Calculated properties

formula	symmetry	theory	remark	result
Pt(111) on a baddeleyite-type ZrO₂(111) substrate	-	r2SCAN+rVV10 with HSE06 band edges	-	n-type SBH 2.12 eV
Im-3m Nb(100) on P-3m1 BaMg2Sb2(10-11), fit 3	-	r2SCAN+rVV10	-	shortest interatomic distance across the interface 2.81 angstrom; interfacial dipole 0.413 eV
rhombohedral NaYS₂(0001) with a cubic BaSnO₃(100) overlayer, coincidence cell 3	-	r2SCAN+rVV10	-	work of separation per unit area 1.04 J m-2; shortest interatomic distance across the interface 2.31 angstrom; interfacial dipole 1.80 eV
hexagonal WSe₂(0001)/α-Ge₃N₄(10-10)	-	r2SCAN+rVV10 with HSE06 band edges	-	band offset VBM(WSe₂) − VBM(Ge₃N₄) 0.262 eV; band offset CBM(WSe₂) − CBM(Ge₃N₄) -2.15 eV
Sc₆Fe₂Pb	Immm, #71	DFT (r2SCAN)	-	bulk modulus K 67 GPa
I4/mcm FeSn2(110) on Pbcn W2C(010)	-	r2SCAN+rVV10	-	work of separation per unit area 3.39 J m-2; shortest interatomic distance across the interface 2.03 angstrom; ΔΦ (FeSn₂ relative to W₂C) -0.234 eV
Zn0.375Cd0.625Se/Zn0.5625Cd0.4375S0.25Se0.5625Te0.1875 on InP(001)	-	HSE06+SOC	-	band offset CBM(Zn₀.₅₆₂₅Cd₀.₄₃₇₅S₀.₂₅Se₀.₅₆₂₅Te₀.₁₈₇₅) − CBM(Zn₀.₃₇₅Cd₀.₆₂₅Se) 0.205 eV; band offset VBM(Zn₀.₃₇₅Cd₀.₆₂₅Se) − VBM(Zn₀.₅₆₂₅Cd₀.₄₃₇₅S₀.₂₅Se₀.₅₆₂₅Te₀.₁₈₇₅) -0.215 eV; calculated energy gap of Zn₀.₃₇₅Cd₀.₆₂₅Se 1.62 eV; calculated energy gap of Zn₀.₅₆₂₅Cd₀.₄₃₇₅S₀.₂₅Se₀.₅₆₂₅Te₀.₁₈₇₅ 1.61 eV
cubic TbHg(111) with a cubic YIr₂(111) overlayer	-	r2SCAN+rVV10	-	work of separation per unit area 4.35 J m-2; shortest interatomic distance across the interface 2.80 angstrom; ΔΦ (YIr₂ relative to TbHg) 0.789 eV
monolayer BiOCl on NiTe2	-	r2SCAN+rVV10 with HSE06 band edges	this method failed a lab check: a barrier's change between two contacts, against spectra	p-type SBH 3.52 eV
Zn0.375Cd0.625Se/Hg0.125Cd0.8125Mg0.0625S0.75Se0.25 on InP(001)	-	HSE06+SOC	-	band offset CBM(Hg₀.₁₂₅Cd₀.₈₁₂₅Mg₀.₀₆₂₅S₀.₇₅Se₀.₂₅) − CBM(Zn₀.₃₇₅Cd₀.₆₂₅Se) -0.246 eV; band offset VBM(Zn₀.₃₇₅Cd₀.₆₂₅Se) − VBM(Hg₀.₁₂₅Cd₀.₈₁₂₅Mg₀.₀₆₂₅S₀.₇₅Se₀.₂₅) 0.325 eV; calculated energy gap of Zn₀.₃₇₅Cd₀.₆₂₅Se 1.62 eV; calculated energy gap of Hg₀.₁₂₅Cd₀.₈₁₂₅Mg₀.₀₆₂₅S₀.₇₅Se₀.₂₅ 1.70 eV
GaSb/InAlAs (In fraction 0.8125) heterostructure on GaSb(001)	-	HSE06+SOC	-	band offset CBM(In₀.₈₁₂₅Al₀.₁₈₇₅As) − CBM(GaSb) -0.659 eV; band offset VBM(GaSb) − VBM(In₀.₈₁₂₅Al₀.₁₈₇₅As) 0.618 eV; calculated energy gap of GaSb 0.589 eV; calculated energy gap of In₀.₈₁₂₅Al₀.₁₈₇₅As 0.548 eV
monoclinic Al₂O₃(100) with a tetragonal Cu₂ZnSiTe₄(103) overlayer	-	r2SCAN+rVV10	-	work of separation per unit area 0.272 J m-2; shortest interatomic distance across the interface 2.10 angstrom; interfacial dipole 0.264 eV
rhombohedral RbHoS₂(11-20) covered by orthorhombic Nb₂B₃(010)	-	r2SCAN+rVV10 with HSE06 band edges	this method failed a lab check: a barrier's change between two metals on one substrate; 4f levels left out	n-type SBH 0.556 eV; p-type SBH 2.60 eV
P42/nmc ZrO2(001) on Fddd RuAl2(101)	-	r2SCAN+rVV10 with HSE06 band edges	-	band offset VBM(ZrO₂) − VBM(RuAl₂) -4.75 eV; band offset CBM(ZrO₂) − CBM(RuAl₂) 0.350 eV
hexagonal Al₅C₃N(0001)/perovskite SrBiO₃(011)	-	r2SCAN+rVV10 with HSE06 band edges	-	band offset VBM(Al₅C₃N) − VBM(SrBiO₃) -0.149 eV; band offset CBM(Al₅C₃N) − CBM(SrBiO₃) 1.06 eV
α-Ga(100) with a hexagonal Nb₅N₆(0001) overlayer	-	r2SCAN+rVV10	-	work of separation per unit area 2.01 J m-2; shortest interatomic distance across the interface 2.63 angstrom; ΔΦ (Nb₅N₆ relative to Ga) -0.913 eV
hexagonal GaN(10-10) with a δ-NbN(100) overlayer	-	r2SCAN+rVV10	-	shortest interatomic distance across the interface 2.09 angstrom; interfacial dipole -1.40 eV
In(101) on a N-ended MoN(11−20) substrate	-	r2SCAN+rVV10	-	interface separation energy 0.900 J m-2; metal–substrate work of adhesion W_a (not exceeding 2σ_metal) 0.904 J m-2; θ_c 41.4 deg; interfacial separation 1.59 angstrom
P63/mmc C(0001) on P63/mmc K3Sb(0001)	-	r2SCAN+rVV10	this method failed a lab check: work of separation	work of separation per unit area 0.293 J m-2
HfSeS on MoTe2	-	r2SCAN+rVV10 with HSE06 band edges	this method failed a lab check: barrier for holes	band offset VBM(MoTe₂) − VBM(HfSeS) 0.980 eV
monoclinic Ag₂SiS₃(001)/tetragonal BaZrN₂(001)	-	r2SCAN+rVV10 with HSE06 band edges	-	band offset VBM(Ag₂SiS₃) − VBM(BaZrN₂) -1.81 eV; band offset CBM(Ag₂SiS₃) − CBM(BaZrN₂) -1.28 eV
monolayer LaOCl stacked on monolayer BiOBr	-	r2SCAN+rVV10 with HSE06 band edges	-	band offset CBM(LaOCl) − CBM(BiOBr) 2.69 eV
Si₀.₇₅Ge₀.₁₅₆₂₅Sn₀.₀₉₃₇₅/Si heterostructure on Si(001)	-	HSE06+SOC	-	band offset CBM(Si) − CBM(Si₀.₇₅Ge₀.₁₅₆₂₅Sn₀.₀₉₃₇₅) -0.0168 eV; band offset VBM(Si₀.₇₅Ge₀.₁₅₆₂₅Sn₀.₀₉₃₇₅) − VBM(Si) 0.543 eV; calculated energy gap of Si₀.₇₅Ge₀.₁₅₆₂₅Sn₀.₀₉₃₇₅ 0.597 eV; calculated energy gap of Si 1.12 eV
Fm-3m TaN(100) on P3121 Te(10-10), fit 2	-	r2SCAN+rVV10	-	shortest interatomic distance across the interface 2.88 angstrom; interfacial dipole -0.607 eV
β-Al₀.₂₅In₀.₂₅Ga₁.₅O₃/β-(Al₀.₁₂₅Ga₀.₈₇₅)₂O₃ heterostructure on β-Al₀.₂₅In₀.₂₅Ga₁.₅O₃(001)	-	a dielectric-dependent hybrid+SOC	-	band offset CBM(β-(Al0.125Ga0.875)2O3) − CBM(β-Al0.25In0.25Ga1.5O3) 0.156 eV; calculated energy gap of β-Al₀.₂₅In₀.₂₅Ga₁.₅O₃ 4.93 eV; calculated energy gap of β-(Al0.125Ga0.875)2O3 5.05 eV
orthorhombic Ag₃PS₄(100) with a B2 TiTc(100) overlayer, coincidence cell 2	-	r2SCAN+rVV10	this method failed a lab check: work of separation	work of separation per unit area 3.87 J m-2
ZnCdTe (Zn fraction 0.25)/HgCdTe (Hg fraction 0.6875) heterostructure on MgTe(001)	-	HSE06+SOC	-	band offset CBM(Hg₀.₆₈₇₅Cd₀.₃₁₂₅Te) − CBM(Zn₀.₂₅Cd₀.₇₅Te) -0.897 eV; band offset VBM(Zn₀.₂₅Cd₀.₇₅Te) − VBM(Hg₀.₆₈₇₅Cd₀.₃₁₂₅Te) -0.360 eV; calculated energy gap of Zn₀.₂₅Cd₀.₇₅Te 1.35 eV; calculated energy gap of Hg₀.₆₈₇₅Cd₀.₃₁₂₅Te 0.0917 eV
rhombohedral Bi₂Se₃(0001)/rhombohedral KDyS₂(0001)	-	r2SCAN+rVV10 with HSE06 band edges	4f levels left out	band offset VBM(Bi₂Se₃) − VBM(KDyS₂) -1.16 eV; band offset CBM(Bi₂Se₃) − CBM(KDyS₂) -4.10 eV
I-42d AgGaTe2(110) on C2/m AlNbO4(20-1)	-	r2SCAN+rVV10 with HSE06 band edges	-	band offset VBM(AgGaTe₂) − VBM(AlNbO₄) 2.55 eV; band offset CBM(AgGaTe₂) − CBM(AlNbO₄) -1.50 eV
Tl2ZrO3	P21/m	hybrid DFT (HSE06)	-	calculated direct band gap 2.95 eV
tetragonal Pr₂O₂Te(103)/rhombohedral BaTiO₃(11-20)	-	r2SCAN+rVV10 with HSE06 band edges	4f levels left out	band offset VBM(Pr₂O₂Te) − VBM(BaTiO₃) 2.44 eV; band offset CBM(Pr₂O₂Te) − CBM(BaTiO₃) 1.02 eV
zircon-type NbBO₄(110) with a hexagonal Ni₃N(0001) overlayer	-	r2SCAN+rVV10	-	shortest interatomic distance across the interface 1.88 angstrom